With r2SCAN+rVV10, we obtain for the band of the Si-O stretch of OH bonded to Hf and Si (one mode per cell) at the reacting site before the step O-HfCl3* + Me2NNH2 → O-HfCl2(NHNMe2)* + HCl (earlier: HfCl4 binds at O-H and loses Cl as HCl) on α-cristobalite SiO2(101) slab bearing 4.9 single silanols (≡Si-OH) per square nanometer of surface (1.6 nm² cell) a mean length of the bonds involved in the stretch of 1.675 Å and a Cartesian harmonic force constant k coupling the two atoms along their bond of 18.7 eV/Å².